[r2SCAN+D3(BJ)] C16H4Cl4N4 (P-1, No. 2), under an applied pressure of 1.5 GPa: calculated direct gap Eg,dir = 1.705 eV